Relaxed structures from a DFT study of Ti(N(CH3)2)3Cp adsorbed on Si-terminated C54-TiSi2(111) precovered with 4.4 I per nm²

They can include metastable forms and reference structures, such as a clean host or a free molecule. Learned potentials proposed many of the starting structures, and made any amorphous part.

A slab (I8Si64Ti32), relaxed in rev-vdW-DF2 with the first 40 atoms held:
104
Lattice="13.9682 0 0 -5.9337 13.0041 0 0 0 22.5" pbc="T T F"
Si 10.981 0.555 6
Si 1.509 2.181 6
Si 6.006 3.806 6
Si 10.502 5.432 6
Si 1.03 7.057 6
Si 5.526 8.683 6
Si -3.946 10.308 6
Si 0.551 11.934 6
Si 8.08 1.548 6.934
Si -1.392 3.174 6.934
Si 3.104 4.799 6.934
Si 7.601 6.425 6.934
Si -1.871 8.05 6.934
Si 2.625 9.676 6.934
Si 7.122 11.301 6.934
Si -2.35 12.927 6.934
Ti 13.449 0.798 7.256
Ti 3.977 2.423 7.256
Ti 8.473 4.049 7.256
Ti -0.999 5.674 7.256
Ti 3.498 7.3 7.256
Ti 7.994 8.925 7.256
Ti -1.478 10.551 7.256
Ti 3.019 12.176 7.256
Ti 6.051 0.165 8.19
Ti 10.548 1.791 8.19
Ti 1.076 3.416 8.19
Ti 5.572 5.042 8.19
Ti 10.068 6.667 8.19
Ti 0.597 8.293 8.19
Ti 5.093 9.918 8.19
Ti -4.379 11.544 8.19
Si 1.948 1.04 8.512
Si 6.445 2.666 8.512
Si 10.941 4.291 8.512
Si 1.469 5.917 8.512
Si 5.965 7.542 8.512
Si -3.506 9.168 8.512
Si 0.99 10.793 8.512
Si 5.486 12.419 8.512
Si 8.491 0.492 9.454
Si 12.988 2.117 9.454
Si 3.516 3.743 9.454
Si 8.012 5.368 9.454
Si -1.46 6.994 9.454
Si 3.037 8.619 9.454
Si 7.533 10.245 9.454
Si -1.939 11.87 9.454
Si 4.324 1.337 9.731
Si 8.821 2.963 9.732
Si -0.651 4.588 9.732
Si 3.846 6.214 9.732
Si 8.342 7.84 9.732
Si -1.13 9.465 9.732
Si 3.367 11.09 9.732
Si 7.863 12.716 9.731
Si 10.917 0.651 10.48
Si 1.445 2.276 10.48
Si 5.941 3.902 10.48
Si 10.438 5.527 10.48
Si 0.966 7.153 10.48
Si 5.463 8.778 10.48
Si -4.01 10.404 10.48
Si 0.487 12.029 10.48
Ti 6.794 1.512 11.138
Ti 11.29 3.137 11.138
Ti 1.818 4.763 11.138
Ti 6.314 6.388 11.139
Ti -3.157 8.014 11.138
Ti 1.339 9.639 11.138
Ti 5.835 11.265 11.139
Ti -3.636 12.89 11.138
Ti 13.391 0.916 11.951
Ti 3.92 2.541 11.951
Ti 8.416 4.167 11.951
Ti -1.056 5.792 11.951
Ti 3.44 7.418 11.951
Ti 7.937 9.043 11.951
Ti -1.535 10.669 11.951
Ti 2.961 12.294 11.951
Si 4.623 0.194 12.361
Si 9.119 1.82 12.361
Si -0.353 3.445 12.362
Si 4.143 5.071 12.362
Si 8.64 6.696 12.362
Si -0.832 8.322 12.362
Si 3.664 9.947 12.362
Si 8.161 11.573 12.361
Si 11.058 0.532 12.807
Si 1.586 2.158 12.807
Si 6.083 3.783 12.807
Si 10.579 5.409 12.807
Si 1.107 7.034 12.807
Si 5.603 8.659 12.807
Si -3.868 10.285 12.807
Si 0.628 11.91 12.807
I 4.371 1.455 14.764
I 8.864 3.079 14.764
I -0.605 4.706 14.764
I 3.889 6.33 14.764
I 8.387 7.957 14.764
I -1.086 9.581 14.764
I 3.411 11.208 14.764
I 7.907 12.833 14.764

A slab (I8Si64Ti32), relaxed in rev-vdW-DF2 with the first 40 atoms held:
104
Lattice="13.9682 0 0 -5.9337 13.0041 0 0 0 22.5" pbc="T T F"
Si 10.981 0.555 6
Si 1.509 2.181 6
Si 6.006 3.806 6
Si 10.502 5.432 6
Si 1.03 7.057 6
Si 5.526 8.683 6
Si -3.946 10.308 6
Si 0.551 11.934 6
Si 8.08 1.548 6.934
Si -1.392 3.174 6.934
Si 3.104 4.799 6.934
Si 7.601 6.425 6.934
Si -1.871 8.05 6.934
Si 2.625 9.676 6.934
Si 7.122 11.301 6.934
Si -2.35 12.927 6.934
Ti 13.449 0.798 7.256
Ti 3.977 2.423 7.256
Ti 8.473 4.049 7.256
Ti -0.999 5.674 7.256
Ti 3.498 7.3 7.256
Ti 7.994 8.925 7.256
Ti -1.478 10.551 7.256
Ti 3.019 12.176 7.256
Ti 6.051 0.165 8.19
Ti 10.548 1.791 8.19
Ti 1.076 3.416 8.19
Ti 5.572 5.042 8.19
Ti 10.068 6.667 8.19
Ti 0.597 8.293 8.19
Ti 5.093 9.918 8.19
Ti -4.379 11.544 8.19
Si 1.948 1.04 8.512
Si 6.445 2.666 8.512
Si 10.941 4.291 8.512
Si 1.469 5.917 8.512
Si 5.965 7.542 8.512
Si -3.506 9.168 8.512
Si 0.99 10.793 8.512
Si 5.486 12.419 8.512
Si 12.966 2.114 9.446
Si -1.94 11.868 9.44
Si 8.49 0.492 9.457
Si 3.51 3.729 9.458
Si 8.014 5.367 9.454
Si -1.46 6.989 9.453
Si 3.041 8.618 9.451
Si 7.53 10.243 9.451
Si 4.332 1.324 9.727
Si 8.823 2.959 9.734
Si -0.648 4.583 9.729
Si 3.846 6.211 9.731
Si 8.342 7.838 9.729
Si -1.136 9.467 9.729
Si 3.363 11.089 9.735
Si 7.864 12.715 9.74
Si 10.905 0.648 10.474
Si 1.429 2.281 10.493
Si 5.946 3.909 10.481
Si 10.434 5.52 10.484
Si 0.973 7.155 10.482
Si 5.46 8.777 10.477
Si -4.015 10.398 10.485
Si 0.483 12.043 10.509
Ti 6.786 1.529 11.131
Ti 1.822 4.763 11.132
Ti 6.321 6.393 11.141
Ti -3.155 8.01 11.137
Ti 1.339 9.642 11.133
Ti 5.831 11.261 11.137
Ti -3.647 12.889 11.134
Ti 11.294 3.129 11.153
Ti 8.415 4.179 11.945
Ti 3.442 7.423 11.947
Ti 7.936 9.04 11.947
Ti 13.413 0.91 11.973
Ti 3.937 2.538 11.953
Ti -1.044 5.772 11.958
Ti -1.541 10.663 11.962
Ti 2.948 12.297 11.962
Si 4.665 0.189 12.204
Si -0.269 3.428 12.328
Si 4.149 5.075 12.348
Si -0.818 8.31 12.346
Si 9.104 1.833 12.373
Si 8.649 6.701 12.368
Si 3.654 9.953 12.372
Si 8.155 11.559 12.362
Si 11.049 0.559 12.796
Si 6.09 3.776 12.815
Si 10.587 5.411 12.813
Si 1.113 7.018 12.813
Si 5.6 8.678 12.803
Si -3.873 10.279 12.817
Si 1.619 2.054 12.85
Si 0.618 11.896 12.851
I 3.905 6.349 14.749
I 8.802 3.084 14.775
I -0.577 4.721 14.758
I 8.369 7.961 14.768
I -1.092 9.541 14.765
I 3.386 11.191 14.78
I 7.752 12.75 14.773
I 3.404 2.054 14.888

A slab (I8Si64Ti32), relaxed in rev-vdW-DF2 with the first 40 atoms held:
104
Lattice="13.9682 0 0 -5.9337 13.0041 0 0 0 22.5" pbc="T T F"
Si 10.981 0.555 6
Si 1.509 2.181 6
Si 6.006 3.806 6
Si 10.502 5.432 6
Si 1.03 7.057 6
Si 5.526 8.683 6
Si -3.946 10.308 6
Si 0.551 11.934 6
Si 8.08 1.548 6.934
Si -1.392 3.174 6.934
Si 3.104 4.799 6.934
Si 7.601 6.425 6.934
Si -1.871 8.05 6.934
Si 2.625 9.676 6.934
Si 7.122 11.301 6.934
Si -2.35 12.927 6.934
Ti 13.449 0.798 7.256
Ti 3.977 2.423 7.256
Ti 8.473 4.049 7.256
Ti -0.999 5.674 7.256
Ti 3.498 7.3 7.256
Ti 7.994 8.925 7.256
Ti -1.478 10.551 7.256
Ti 3.019 12.176 7.256
Ti 6.051 0.165 8.19
Ti 10.548 1.791 8.19
Ti 1.076 3.416 8.19
Ti 5.572 5.042 8.19
Ti 10.068 6.667 8.19
Ti 0.597 8.293 8.19
Ti 5.093 9.918 8.19
Ti -4.379 11.544 8.19
Si 1.948 1.04 8.512
Si 6.445 2.666 8.512
Si 10.941 4.291 8.512
Si 1.469 5.917 8.512
Si 5.965 7.542 8.512
Si -3.506 9.168 8.512
Si 0.99 10.793 8.512
Si 5.486 12.419 8.512
Si 8.475 0.469 9.44
Si 12.972 2.095 9.44
Si 3.499 3.72 9.44
Si 7.996 5.346 9.439
Si -1.475 6.971 9.44
Si 3.021 8.596 9.44
Si 7.518 10.222 9.44
Si -1.954 11.847 9.441
Si 4.333 1.309 9.737
Si 8.829 2.934 9.737
Si -0.641 4.559 9.737
Si 3.854 6.185 9.737
Si 8.351 7.81 9.737
Si -1.121 9.436 9.737
Si 3.374 11.062 9.737
Si 7.871 12.687 9.737
Si 10.906 0.679 10.522
Si 1.433 2.304 10.522
Si 5.929 3.929 10.522
Si 10.427 5.555 10.522
Si 0.952 7.18 10.521
Si 5.45 8.806 10.521
Si -4.022 10.431 10.521
Si 0.472 12.057 10.521
Ti 6.794 1.529 11.129
Ti 11.291 3.154 11.13
Ti 1.818 4.78 11.13
Ti 6.315 6.405 11.129
Ti -3.157 8.031 11.13
Ti 1.339 9.657 11.129
Ti 5.836 11.282 11.13
Ti -3.636 12.908 11.13
Ti 13.396 0.875 11.996
Ti 3.925 2.5 11.996
Ti 8.421 4.125 11.996
Ti -1.05 5.752 11.995
Ti 3.446 7.377 11.995
Ti 7.941 9.003 11.995
Ti -1.53 10.628 11.995
Ti 2.966 12.253 11.996
Si 4.756 0.147 12.192
Si 9.252 1.773 12.19
Si -0.22 3.398 12.191
Si 4.277 5.024 12.191
Si 8.772 6.65 12.19
Si -0.698 8.275 12.192
Si 3.797 9.901 12.191
Si 8.294 11.526 12.192
Si 11.065 0.337 12.89
Si 1.594 1.962 12.89
Si 6.09 3.587 12.891
Si 10.586 5.214 12.891
Si 1.115 6.836 12.89
Si 5.611 8.463 12.89
Si -3.861 10.088 12.89
Si 0.636 11.714 12.89
I 12.697 0.513 14.945
I 3.224 2.141 14.946
I 7.722 3.763 14.946
I -1.752 5.391 14.945
I 2.742 7.019 14.946
I 7.24 8.642 14.945
I -2.234 10.271 14.946
I 2.265 11.893 14.946

A slab (I8Si64Ti32), relaxed in rev-vdW-DF2 with the first 40 atoms held:
104
Lattice="13.9682 0 0 -5.9337 13.0041 0 0 0 22.5" pbc="T T F"
Si 10.981 0.555 6
Si 1.509 2.181 6
Si 6.006 3.806 6
Si 10.502 5.432 6
Si 1.03 7.057 6
Si 5.526 8.683 6
Si -3.946 10.308 6
Si 0.551 11.934 6
Si 8.08 1.548 6.934
Si -1.392 3.174 6.934
Si 3.104 4.799 6.934
Si 7.601 6.425 6.934
Si -1.871 8.05 6.934
Si 2.625 9.676 6.934
Si 7.122 11.301 6.934
Si -2.35 12.927 6.934
Ti 13.449 0.798 7.256
Ti 3.977 2.423 7.256
Ti 8.473 4.049 7.256
Ti -0.999 5.674 7.256
Ti 3.498 7.3 7.256
Ti 7.994 8.925 7.256
Ti -1.478 10.551 7.256
Ti 3.019 12.176 7.256
Ti 6.051 0.165 8.19
Ti 10.548 1.791 8.19
Ti 1.076 3.416 8.19
Ti 5.572 5.042 8.19
Ti 10.068 6.667 8.19
Ti 0.597 8.293 8.19
Ti 5.093 9.918 8.19
Ti -4.379 11.544 8.19
Si 1.948 1.04 8.512
Si 6.445 2.666 8.512
Si 10.941 4.291 8.512
Si 1.469 5.917 8.512
Si 5.965 7.542 8.512
Si -3.506 9.168 8.512
Si 0.99 10.793 8.512
Si 5.486 12.419 8.512
Si 8.469 0.484 9.434
Si 3.495 3.738 9.447
Si 7.535 10.241 9.438
Si 12.982 2.107 9.465
Si 8.006 5.351 9.458
Si -1.453 6.994 9.452
Si 3.034 8.615 9.451
Si -1.941 11.871 9.453
Si 4.327 1.332 9.743
Si 8.83 2.946 9.725
Si -0.646 4.583 9.735
Si 3.849 6.208 9.728
Si 8.336 7.839 9.73
Si -1.132 9.464 9.733
Si 3.363 11.091 9.739
Si 7.868 12.702 9.731
Si 10.907 0.676 10.516
Si 1.435 2.282 10.475
Si 5.925 3.903 10.493
Si 10.451 5.541 10.481
Si 0.959 7.145 10.481
Si 5.463 8.775 10.487
Si -4.013 10.417 10.507
Si 0.47 12.022 10.48
Ti 6.788 1.505 11.149
Ti 11.282 3.161 11.129
Ti 6.32 6.384 11.132
Ti -3.151 8.021 11.136
Ti 1.337 9.631 11.137
Ti 5.825 11.266 11.13
Ti -3.647 12.906 11.126
Ti 1.828 4.759 11.157
Ti -1.054 5.814 11.941
Ti 13.398 0.919 11.961
Ti 3.941 2.548 11.969
Ti 8.445 4.141 11.957
Ti 3.451 7.395 11.953
Ti 7.931 9.043 11.96
Ti -1.552 10.669 11.958
Ti 2.974 12.278 11.987
Si 9.239 1.79 12.201
Si 8.197 11.575 12.204
Si 4.232 5.06 12.332
Si 8.656 6.688 12.333
Si 3.671 9.921 12.348
Si 4.601 0.194 12.371
Si -0.366 3.466 12.36
Si -0.833 8.334 12.377
Si 1.582 2.182 12.804
Si 10.593 5.383 12.815
Si 1.111 7.057 12.808
Si 5.605 8.636 12.822
Si -3.883 10.287 12.849
Si 0.612 11.934 12.808
Si 11.081 0.394 12.88
Si 6.12 3.689 12.851
I 4.15 1.388 14.782
I -0.66 4.737 14.76
I 3.899 6.354 14.762
I 8.401 7.931 14.751
I -1.122 9.569 14.783
I 3.248 11.079 14.777
I 12.829 0.467 14.905
I 7.904 3.646 14.884

A slab (C11H23I8N3Si64Ti33), relaxed in rev-vdW-DF2 with the first 40 atoms held:
142
Lattice="13.9682 0 0 -5.9337 13.0041 0 0 0 30" pbc="T T F"
Si 10.981 0.555 6
Si 1.509 2.181 6
Si 6.006 3.806 6
Si 10.502 5.432 6
Si 1.03 7.057 6
Si 5.526 8.683 6
Si -3.946 10.308 6
Si 0.551 11.934 6
Si 8.08 1.548 6.934
Si -1.392 3.174 6.934
Si 3.104 4.799 6.934
Si 7.601 6.425 6.934
Si -1.871 8.05 6.934
Si 2.625 9.676 6.934
Si 7.122 11.301 6.934
Si -2.35 12.927 6.934
Ti 13.449 0.798 7.256
Ti 3.977 2.423 7.256
Ti 8.473 4.049 7.256
Ti -0.999 5.674 7.256
Ti 3.498 7.3 7.256
Ti 7.994 8.925 7.256
Ti -1.478 10.551 7.256
Ti 3.019 12.176 7.256
Ti 6.051 0.165 8.19
Ti 10.548 1.791 8.19
Ti 1.076 3.416 8.19
Ti 5.572 5.042 8.19
Ti 10.068 6.667 8.19
Ti 0.597 8.293 8.19
Ti 5.093 9.918 8.19
Ti -4.379 11.544 8.19
Si 1.948 1.04 8.512
Si 6.445 2.666 8.512
Si 10.941 4.291 8.512
Si 1.469 5.917 8.512
Si 5.965 7.542 8.512
Si -3.506 9.168 8.512
Si 0.99 10.793 8.512
Si 5.486 12.419 8.512
Si 12.969 2.105 9.432
Si 3.497 3.719 9.439
Si 7.996 5.346 9.442
Si -1.476 6.971 9.443
Si 3.024 8.595 9.441
Si -1.956 11.847 9.434
Si 8.495 0.469 9.455
Si 7.515 10.225 9.453
Si 4.332 1.308 9.731
Si 8.827 2.934 9.742
Si -0.638 4.56 9.742
Si 3.853 6.184 9.737
Si 8.349 7.808 9.73
Si -1.122 9.439 9.732
Si 3.376 11.059 9.737
Si 7.859 12.704 9.738
Si 10.901 0.654 10.523
Si 1.426 2.291 10.519
Si 5.926 3.938 10.519
Si 10.431 5.551 10.522
Si 0.954 7.179 10.519
Si 5.441 8.804 10.513
Si -4.022 10.419 10.5
Si 0.487 12.063 10.529
Ti 6.781 1.543 11.106
Ti 11.292 3.144 11.146
Ti 1.819 4.773 11.133
Ti 6.311 6.411 11.127
Ti -3.161 8.033 11.124
Ti 1.342 9.659 11.126
Ti 5.835 11.269 11.138
Ti -3.62 12.892 11.139
Ti 13.393 0.876 12.007
Ti 3.94 2.494 11.987
Ti 8.416 4.143 11.992
Ti -1.051 5.761 11.992
Ti 3.451 7.389 11.991
Ti 7.958 9 11.976
Ti -1.524 10.63 11.989
Ti 2.947 12.274 11.969
Si 4.777 0.137 12.186
Si 9.166 1.795 12.197
Si -0.227 3.409 12.22
Si 4.274 5.029 12.192
Si 8.768 6.652 12.185
Si -0.693 8.275 12.181
Si 3.78 9.929 12.213
Si 8.263 11.525 12.286
Si 11.053 0.486 12.878
Si 1.604 2.011 12.886
Si 6.088 3.594 12.886
Si 10.581 5.214 12.888
Si 1.125 6.84 12.887
Si 5.62 8.522 12.876
Si -3.851 10.109 12.866
Si 0.638 11.648 12.894
I 7.87 12.69 14.774
I 3.315 2.174 14.925
I 7.7 3.725 14.936
I -1.782 5.607 14.938
I 7.316 8.526 14.922
I -2.208 10.256 14.937
I 2.753 7.02 14.954
I 2.141 12.037 14.953
H 11.789 2.4 15.586
H 5.147 12.876 16.177
C 11.084 2.097 16.357
H -0.087 2.263 16.476
C 10.697 0.768 16.659
H 0.178 4.002 16.812
C 0.231 2.981 17.246
C 10.398 2.965 17.249
H 10.499 4.048 17.286
H 1.302 2.78 17.458
H 6.755 11.081 17.548
C 9.772 0.812 17.733
H -5.138 12.296 17.985
C 9.585 2.17 18.093
H 3.364 12.963 18.215
H 5.236 11.625 18.32
C 6.326 11.588 18.438
N -0.558 2.856 18.455
Ti 11.924 1.621 18.599
N 6.896 12.91 18.626
C -5.636 12.792 18.844
H 8.94 2.531 18.89
H 0.755 0.773 18.993
H -0.155 4.827 19.136
H 6.545 10.94 19.311
C -0.076 3.772 19.471
H 0.997 3.589 19.688
H -5.425 12.17 19.738
H 10.649 3.775 20.178
H -0.638 3.654 20.404
N 11.482 1.851 20.467
C 10.754 3.006 20.957
H 12.261 0.023 21.155
H 9.738 2.735 21.316
C 11.697 0.885 21.527
H 11.283 3.472 21.812
H 10.735 0.521 21.945
H 12.259 1.337 22.369

A slab (C11H23I8N3Si64Ti33), relaxed in rev-vdW-DF2 with the first 40 atoms held:
142
Lattice="13.9682 0 0 -5.9337 13.0041 0 0 0 30" pbc="T T F"
Si 10.981 0.555 6
Si 1.509 2.181 6
Si 6.006 3.806 6
Si 10.502 5.432 6
Si 1.03 7.057 6
Si 5.526 8.683 6
Si -3.946 10.308 6
Si 0.551 11.934 6
Si 8.08 1.548 6.934
Si -1.392 3.174 6.934
Si 3.104 4.799 6.934
Si 7.601 6.425 6.934
Si -1.871 8.05 6.934
Si 2.625 9.676 6.934
Si 7.122 11.301 6.934
Si -2.35 12.927 6.934
Ti 13.449 0.798 7.256
Ti 3.977 2.423 7.256
Ti 8.473 4.049 7.256
Ti -0.999 5.674 7.256
Ti 3.498 7.3 7.256
Ti 7.994 8.925 7.256
Ti -1.478 10.551 7.256
Ti 3.019 12.176 7.256
Ti 6.051 0.165 8.19
Ti 10.548 1.791 8.19
Ti 1.076 3.416 8.19
Ti 5.572 5.042 8.19
Ti 10.068 6.667 8.19
Ti 0.597 8.293 8.19
Ti 5.093 9.918 8.19
Ti -4.379 11.544 8.19
Si 1.948 1.04 8.512
Si 6.445 2.666 8.512
Si 10.941 4.291 8.512
Si 1.469 5.917 8.512
Si 5.965 7.542 8.512
Si -3.506 9.168 8.512
Si 0.99 10.793 8.512
Si 5.486 12.419 8.512
Si 8.505 0.478 9.441
Si -0.968 2.12 9.443
Si 8.022 5.332 9.446
Si -1.47 6.981 9.439
Si 3.001 8.601 9.445
Si -1.913 11.843 9.45
Si 3.52 3.724 9.46
Si 7.52 10.226 9.452
Si 4.321 1.33 9.723
Si 8.842 2.936 9.716
Si -0.642 4.571 9.712
Si 3.839 6.198 9.732
Si 8.348 7.802 9.735
Si -1.112 9.43 9.724
Si 3.363 11.072 9.723
Si 7.851 12.724 9.731
Si 10.893 0.677 10.497
Si 5.966 3.896 10.496
Si 5.446 8.787 10.473
Si -3.993 10.403 10.489
Si 0.515 12.03 10.5
Si 1.473 2.257 10.643
Si 10.414 5.538 10.582
Si 0.945 7.139 10.594
Ti 6.838 1.505 11.139
Ti 1.83 4.766 11.132
Ti 6.335 6.393 11.119
Ti -3.158 8.026 11.119
Ti 1.336 9.628 11.139
Ti 5.84 11.265 11.115
Ti -3.591 12.855 11.086
Ti 11.298 3.159 11.16
Ti 8.409 4.142 11.881
Ti -1.144 5.788 11.882
Ti 13.484 0.911 12.033
Ti 3.857 2.475 11.992
Ti 3.382 7.356 11.981
Ti 7.963 8.995 11.997
Ti -1.523 10.646 11.951
Ti 2.97 12.279 11.958
Si -0.25 3.444 12.148
Si 8.811 6.613 12.224
Si -0.764 8.273 12.178
Si 8.28 11.529 12.212
Si 4.697 0.156 12.273
Si 9.209 1.822 12.274
Si 4.207 5.013 12.295
Si 3.745 9.903 12.303
Si 11.115 0.456 12.813
Si 6.117 3.668 12.829
Si 5.599 8.508 12.809
Si -3.838 10.11 12.846
Si 0.662 11.796 12.847
Si 10.546 5.145 13.139
Si 1.079 7.178 13.172
Si 1.641 2.646 13.252
H -1.041 5.458 14.592
I 4.567 1.43 14.729
I 4.139 6.275 14.701
H -2.404 7.266 14.651
I -5.777 12.918 14.673
I 3.498 11.106 14.753
H -1.609 3.8 14.908
H 7.766 5.987 14.93
I 7.27 9.023 14.9
I -2.215 10.398 14.902
H 11.025 1.564 15.116
N 10.834 5.296 15.055
H 9.843 7.202 15.115
H 8.522 1.051 15.172
C -1.723 4.845 15.217
C 10.831 6.768 15.31
H 6.889 3.542 15.548
I 1.437 3.452 15.705
I 0.769 7.801 15.695
C 7.775 5.544 15.923
C 8.553 1.411 16.218
C 10.891 1.895 16.166
C 7.301 4.26 16.252
H -1.391 4.962 16.259
H -2.83 6.981 16.345
N 9.554 2.449 16.375
H 11.686 2.62 16.39
H 7.55 1.759 16.482
Ti 9.662 4.312 16.709
H 11.056 1.014 16.814
H 8.801 0.541 16.854
C 8.247 6.157 17.118
H 8.67 7.156 17.195
C 7.497 4.06 17.645
H 7.259 3.16 18.207
N 10.909 4.493 18.174
C 8.068 5.242 18.182
H 10.727 6.607 18.293
H 11.123 2.43 18.616
C 11.229 5.769 18.795
H -1.649 5.963 18.754
H -1.397 3.423 18.946
C 11.464 3.407 18.971
H 8.342 5.404 19.222
H 10.93 5.783 19.862
H 11.158 3.51 20.03

A slab (C11H23I8N3Si64Ti33), relaxed in rev-vdW-DF2 with the first 40 atoms held:
142
Lattice="13.9682 0 0 -5.9337 13.0041 0 0 0 30" pbc="T T F"
Si 10.981 0.555 6
Si 1.509 2.181 6
Si 6.006 3.806 6
Si 10.502 5.432 6
Si 1.03 7.057 6
Si 5.526 8.683 6
Si -3.946 10.308 6
Si 0.551 11.934 6
Si 8.08 1.548 6.934
Si -1.392 3.174 6.934
Si 3.104 4.799 6.934
Si 7.601 6.425 6.934
Si -1.871 8.05 6.934
Si 2.625 9.676 6.934
Si 7.122 11.301 6.934
Si -2.35 12.927 6.934
Ti 13.449 0.798 7.256
Ti 3.977 2.423 7.256
Ti 8.473 4.049 7.256
Ti -0.999 5.674 7.256
Ti 3.498 7.3 7.256
Ti 7.994 8.925 7.256
Ti -1.478 10.551 7.256
Ti 3.019 12.176 7.256
Ti 6.051 0.165 8.19
Ti 10.548 1.791 8.19
Ti 1.076 3.416 8.19
Ti 5.572 5.042 8.19
Ti 10.068 6.667 8.19
Ti 0.597 8.293 8.19
Ti 5.093 9.918 8.19
Ti -4.379 11.544 8.19
Si 1.948 1.04 8.512
Si 6.445 2.666 8.512
Si 10.941 4.291 8.512
Si 1.469 5.917 8.512
Si 5.965 7.542 8.512
Si -3.506 9.168 8.512
Si 0.99 10.793 8.512
Si 5.486 12.419 8.512
Si 8.473 0.485 9.435
Si 3.53 3.7 9.447
Si 8.011 5.357 9.447
Si -1.485 6.974 9.447
Si 3.029 8.6 9.448
Si 7.547 10.231 9.443
Si -1.945 11.851 9.443
Si 13.004 2.092 9.462
Si 4.353 1.295 9.726
Si 8.824 2.941 9.723
Si -0.661 4.57 9.735
Si 3.854 6.174 9.727
Si 8.354 7.814 9.744
Si -1.14 9.453 9.722
Si 3.353 11.087 9.728
Si 7.886 12.69 9.719
Si 10.913 0.675 10.508
Si 1.458 2.262 10.511
Si 0.965 7.161 10.472
Si 5.491 8.808 10.505
Si 0.461 12.047 10.506
Si 5.939 3.91 10.581
Si 10.428 5.502 10.601
Si -4.008 10.386 10.599
Ti 11.316 3.12 11.137
Ti 1.849 4.763 11.121
Ti 6.314 6.407 11.113
Ti -3.149 7.986 11.148
Ti 1.359 9.634 11.121
Ti 5.841 11.292 11.1
Ti -3.621 12.88 11.136
Ti 6.809 1.523 11.181
Ti 13.396 0.908 11.943
Ti 3.929 2.523 11.875
Ti 8.377 4.159 11.908
Ti -1.11 5.733 11.987
Ti 3.465 7.356 11.986
Ti 7.967 9.078 11.988
Ti -1.593 10.618 11.978
Ti 2.982 12.24 12.022
Si 9.253 1.811 12.194
Si 4.334 4.986 12.206
Si 8.693 6.677 12.177
Si 3.797 9.881 12.237
Si 8.243 11.569 12.152
Si 4.676 0.191 12.277
Si -0.269 3.413 12.309
Si -0.73 8.267 12.272
Si 1.115 6.845 12.806
Si 5.628 8.412 12.85
Si 0.613 11.854 12.838
Si 11.071 0.424 12.872
Si 1.65 2.05 12.854
Si 6.082 3.526 13.132
Si 10.562 5.666 13.177
Si -3.854 10.53 13.172
H 8.512 4.024 14.442
H 6.879 5.786 14.501
I -0.501 4.591 14.729
I -0.85 9.442 14.697
H 3.391 3.861 14.793
I 3.422 11.151 14.774
I 12.767 0.583 14.881
H 8.075 2.353 14.931
I 2.837 7.153 14.916
I 7.125 8.936 14.875
N 6.468 3.754 15.047
H 3.464 1.186 15.111
C 7.911 3.414 15.152
C 6.352 5.221 15.291
H 5.299 5.536 15.294
H 0.494 12.225 15.614
C 3.433 3.329 15.741
I 10.229 6.402 15.672
I -4.038 11.295 15.673
C 3.459 1.924 15.909
H -1.182 12.704 15.982
H 8.296 3.666 16.154
H 6.835 5.483 16.243
H 8.278 0.522 16.257
C -0.161 12.693 16.374
N 6.262 1.016 16.701
Ti 5.517 2.77 16.785
C 3.446 3.928 17.026
C 7.672 0.916 17.093
H 3.439 4.998 17.223
C 3.503 1.654 17.303
H -0.132 12.03 17.262
H 8.092 1.882 17.398
H 3.536 0.668 17.761
H 7.784 0.207 17.936
H 5.624 5.558 17.913
C 3.489 2.895 17.993
N 6.321 3.592 18.342
C 6.054 4.97 18.733
H 6.99 5.471 19.044
H 3.52 3.028 19.073
H 6.848 1.77 19.298
C 6.776 2.842 19.506
H 5.352 5.016 19.59
H 7.767 3.201 19.845
H 6.074 2.975 20.353
